First-principles data

Formula	Symmetry	Theory	Result
cubic Ba₂Au	Fm3̄m, #225	DFT (r2SCAN)	electrons per atom (filled shells, Ba 5p) 6.0; band centre from the Fermi level (filled shells, Ba 5p) -14.72 eV; electrons per atom (filled shells, Au 5d) 9.8; band centre from the Fermi level (filled shells, Au 5d) -4.84 eV
monoclinic TiRh₂P₁₂	C2/c, #15	DFT (r2SCAN)	electrons per atom (filled shells, Ti 3d) 3.0; band centre from the Fermi level (filled shells, Ti 3d) -2.31 eV; electrons per atom (filled shells, Rh 4d) 8.1; band centre from the Fermi level (filled shells, Rh 4d) -4.27 eV; electrons per atom (filled shells, P 3p) 3.4; band centre from the Fermi level (filled shells, P 3p) -5.28 eV
Ti4ZnGeC2	P-6m2	DFT (r2SCAN)	electrons per atom (filled shells, Ge 4p) 2.9; band centre from the Fermi level (filled shells, Ge 4p) -3.19 eV; electrons per atom (filled shells, C 2p) 3.4; band centre from the Fermi level (filled shells, C 2p) -3.49 eV
tetragonal Fe₂CuGa	I4/mmm, #139	DFT (r2SCAN)	electrons per atom (filled shells, Ga 4p) 2.8; band centre from the Fermi level (filled shells, Ga 4p) -3.98 eV
Rb2NaAcBr6	P21/c	r2SCAN+rVV10	electrons per atom (filled shells, Rb 4p) 6.0; band centre from the valence band top (filled shells, Rb 4p) -8.71 eV; electrons per atom (filled shells, Ac 6d) 1.7; electrons per atom (filled shells, Ac 5f) 0.4; band centre from the valence band top (filled shells, Ac 5f) -0.45 eV; electrons per atom (filled shells, Br 4p) 5.5
tetragonal La₂Pd₅Si	I4mm, #107	DFT (r2SCAN)	electrons per atom (filled shells, La 5d) 1.9; band centre from the Fermi level (filled shells, La 5d) -3.05 eV; electrons per atom (filled shells, La 4f) 0.2; band centre from the Fermi level (filled shells, La 4f) -2.56 eV; electrons per atom (filled shells, Pd 4d) 9.3; band centre from the Fermi level (filled shells, Pd 4d) -3.36 eV
orthorhombic uranyl hydroxide (UO₂(OH)₂)	Pbca, #61	r2SCAN+rVV10	electrons per atom (filled shells, U 6d) 1.7; band centre from the valence band top (filled shells, U 6d) -2.76 eV; electrons per atom (filled shells, U 5f) 2.6; band centre from the valence band top (filled shells, U 5f) -1.30 eV; electrons per atom (filled shells, O 2p) 4.6; band centre from the valence band top (filled shells, O 2p) -2.12 eV
Ti2TaZnC	P4/mmm	DFT (r2SCAN)	electrons per atom (filled shells, C 2p) 3.4; band centre from the Fermi level (filled shells, C 2p) -4.22 eV
monoclinic C₁₂H₁₀Cl₂Cu₂N₂	P2₁/c, #14	r2SCAN+rVV10	electrons per atom (filled shells, N 2p) 3.2; band centre from the valence band top (filled shells, N 2p) -5.85 eV; electrons per atom (filled shells, H 1s) 0.6; band centre from the valence band top (filled shells, H 1s) -7.15 eV; electrons per atom (filled shells, Cu 3d) 9.8; band centre from the valence band top (filled shells, Cu 3d) -0.98 eV
tetragonal La₅Ir₂Sb	I4/mcm, #140	DFT (r2SCAN)	electrons per atom (filled shells, Sb 5s) 1.5; band centre from the Fermi level (filled shells, Sb 5s) -9.43 eV; electrons per atom (filled shells, Sb 5p) 3.7; band centre from the Fermi level (filled shells, Sb 5p) -2.67 eV
La2AgAs	Cmcm	r2SCAN+rVV10	electrons per atom (filled shells, La 5d) 2.1; band centre from the Fermi level (filled shells, La 5d) -2.02 eV; electrons per atom (filled shells, La 4f) 0.1; band centre from the Fermi level (filled shells, La 4f) -2.05 eV; electrons per atom (filled shells, Ag 4d) 9.8; band centre from the Fermi level (filled shells, Ag 4d) -4.94 eV
rhombohedral CuSiO₃·H₂O	R3̄, #148	r2SCAN+U	electrons per atom (filled shells, Cu 3d) 9.2; band centre from the valence band top (filled shells, Cu 3d) -2.93 eV; electrons per atom (filled shells, H 1s) 0.4; band centre from the valence band top (filled shells, H 1s) -7.23 eV; electrons per atom (filled shells, Si 3p) 0.9; band centre from the valence band top (filled shells, Si 3p) -4.81 eV
Cs2SrV4O12	P4/mmm	DFT (r2SCAN)	electrons per atom (filled shells, Cs 5p) 6.0; band centre from the valence band top (filled shells, Cs 5p) -6.02 eV; electrons per atom (filled shells, V 3d) 3.0; band centre from the valence band top (filled shells, V 3d) -3.12 eV; electrons per atom (filled shells, O 2p) 4.8; band centre from the valence band top (filled shells, O 2p) -2.10 eV
tetragonal Ba₂Pd₃PtGa₄	P4̄m2, #115	DFT (r2SCAN)	electrons per atom (filled shells, Ga 4s) 1.4; band centre from the Fermi level (filled shells, Ga 4s) -6.23 eV; electrons per atom (filled shells, Ga 4p) 2.2; band centre from the Fermi level (filled shells, Ga 4p) -2.80 eV
hexagonal LuAgPb	P6̄2m, #189	DFT (r2SCAN)	electrons per atom (filled shells, Lu 5d) 2.1; band centre from the Fermi level (filled shells, Lu 5d) -2.65 eV; electrons per atom (filled shells, Lu 4f) 14; band centre from the Fermi level (filled shells, Lu 4f) -6.05 eV; electrons per atom (filled shells, Ag 4d) 9.8; band centre from the Fermi level (filled shells, Ag 4d) -5.37 eV
monoclinic Ba₂CeCu₂Te₅	C2/m, #12	r2SCAN+rVV10	electrons per atom (filled shells, Ba 5p) 6.0; band centre from the Fermi level (filled shells, Ba 5p) -13.28 eV; electrons per atom (filled shells, Ce 5d) 2.1; electrons per atom (filled shells, Ce 4f) 1.2; band centre from the Fermi level (filled shells, Ce 4f) -0.36 eV; electrons per atom (filled shells, Cu 3d) 9.8
C10H8Cl2CoN2	P-1	r2SCAN+rVV10	electrons per atom (filled shells, N 2p) 3.4; band centre from the valence band top (filled shells, N 2p) -5.29 eV; electrons per atom (filled shells, H 1s) 0.7; band centre from the valence band top (filled shells, H 1s) -6.55 eV; electrons per atom (filled shells, Co 3d) 7.3; band centre from the valence band top (filled shells, Co 3d) -2.22 eV
tetragonal Hf₂Pt₂GaSb	I4̄2d, #122	DFT (r2SCAN)	electrons per atom (filled shells, Hf 5d) 2.9; band centre from the valence band top (filled shells, Hf 5d) -2.60 eV; electrons per atom (filled shells, Pt 5d) 8.8; band centre from the valence band top (filled shells, Pt 5d) -4.16 eV; electrons per atom (filled shells, Ga 4s) 1.2; band centre from the valence band top (filled shells, Ga 4s) -6.46 eV
tetragonal Mg₉ZnIn₂	P4/mmm, #123	DFT (r2SCAN)	electrons per atom (filled shells, Zn 3d) 10; band centre from the Fermi level (filled shells, Zn 3d) -7.37 eV; electrons per atom (filled shells, In 5s) 1.7; band centre from the Fermi level (filled shells, In 5s) -5.61 eV; electrons per atom (filled shells, In 5p) 3.6; band centre from the Fermi level (filled shells, In 5p) -2.52 eV
monoclinic Tl₂Sn₃Se₆	C2/m, #12	r2SCAN+rVV10	electrons per atom (filled shells, Se 4p) 4.4; band centre from the Fermi level (filled shells, Se 4p) -3.22 eV
triclinic Hg₂Te₂Cl	P1̄, #2	r2SCAN+rVV10	electrons per atom (filled shells, Hg 5d) 9.9; band centre from the valence band top (filled shells, Hg 5d) -6.81 eV; electrons per atom (filled shells, Te 5s) 1.9; band centre from the valence band top (filled shells, Te 5s) -11.16 eV; electrons per atom (filled shells, Te 5p) 4.4; band centre from the valence band top (filled shells, Te 5p) -2.56 eV
tetragonal FePd₂Au	P4/mmm, #123	DFT (r2SCAN)	electrons per atom (filled shells, Fe 3d) 6.4; band centre from the Fermi level (filled shells, Fe 3d) -3.94 eV; electrons per atom (filled shells, Pd 4d) 9.4; band centre from the Fermi level (filled shells, Pd 4d) -2.84 eV; electrons per atom (filled shells, Au 5d) 9.7; band centre from the Fermi level (filled shells, Au 5d) -4.74 eV
triclinic C₉H₁₄CuF₃O₃S	P1̄, #2	r2SCAN+rVV10	electrons per atom (filled shells, O 2p) 4.8; band centre from the valence band top (filled shells, O 2p) -4.62 eV; electrons per atom (filled shells, S 3p) 1.4; band centre from the valence band top (filled shells, S 3p) -7.60 eV; electrons per atom (filled shells, F 2p) 5.1; band centre from the valence band top (filled shells, F 2p) -7.00 eV
tetragonal titanium diphosphide (TiP₂)	P4/nmm, #129	DFT (r2SCAN)	electrons per atom (filled shells, Ti 3d) 3.0; band centre from the Fermi level (filled shells, Ti 3d) -2.71 eV; electrons per atom (filled shells, P 3p) 3.5; band centre from the Fermi level (filled shells, P 3p) -4.38 eV
Zr2Ru12Si7	P-6	DFT (r2SCAN)	electrons per atom (filled shells, Zr 4d) 2.8; band centre from the Fermi level (filled shells, Zr 4d) -2.22 eV; electrons per atom (filled shells, Ru 4d) 7.4; band centre from the Fermi level (filled shells, Ru 4d) -2.63 eV; electrons per atom (filled shells, Si 3p) 2.7; band centre from the Fermi level (filled shells, Si 3p) -3.99 eV
orthorhombic RbVOF₃	Pbam, #55	r2SCAN+U	electrons per atom (filled shells, Rb 4p) 6.0; band centre from the valence band top (filled shells, Rb 4p) -9.47 eV; electrons per atom (filled shells, V 3d) 2.9; band centre from the valence band top (filled shells, V 3d) -3.23 eV; electrons per atom (filled shells, O 2p) 4.6; band centre from the valence band top (filled shells, O 2p) -3.04 eV
tetragonal La₂NiRh₃Sn₄	P4̄m2, #115	DFT (r2SCAN)	electrons per atom (filled shells, Rh 4d) 8.5; band centre from the Fermi level (filled shells, Rh 4d) -2.37 eV; electrons per atom (filled shells, Sn 5s) 1.3; band centre from the Fermi level (filled shells, Sn 5s) -7.84 eV; electrons per atom (filled shells, Sn 5p) 2.7; band centre from the Fermi level (filled shells, Sn 5p) -2.97 eV
Bi4V2O11	P21	DFT (r2SCAN)	electrons per atom (filled shells, O 2p) 4.9; band centre from the valence band top (filled shells, O 2p) -2.39 eV
tetragonal ScNi₅Al₄	P4/mmm, #123	DFT (r2SCAN)	electrons per atom (filled shells, Sc 3d) 2.0; band centre from the Fermi level (filled shells, Sc 3d) -2.12 eV; electrons per atom (filled shells, Ni 3d) 8.9; band centre from the Fermi level (filled shells, Ni 3d) -2.36 eV; electrons per atom (filled shells, Al 3p) 2.4; band centre from the Fermi level (filled shells, Al 3p) -4.46 eV
monoclinic Na₂V(CO₃)(PO₄)	P2₁, #4	r2SCAN+U	electrons per atom (filled shells, V 3d) 3.1; band centre from the valence band top (filled shells, V 3d) -2.15 eV; electrons per atom (filled shells, C 2p) 1.4; band centre from the valence band top (filled shells, C 2p) -7.26 eV; electrons per atom (filled shells, P 3p) 1.0; band centre from the valence band top (filled shells, P 3p) -6.68 eV
monoclinic RbHgInCl₄	P2₁/m, #11	r2SCAN+rVV10	electrons per atom (filled shells, Rb 4p) 6.0; band centre from the valence band top (filled shells, Rb 4p) -9.96 eV; electrons per atom (filled shells, Hg 5d) 10; band centre from the valence band top (filled shells, Hg 5d) -4.29 eV; electrons per atom (filled shells, In 5s) 0.8; band centre from the valence band top (filled shells, In 5s) -7.30 eV
monoclinic Ba₂PdSn₂	C2/m, #12	DFT (r2SCAN)	electrons per atom (filled shells, Sn 5p) 3.4; band centre from the Fermi level (filled shells, Sn 5p) -1.75 eV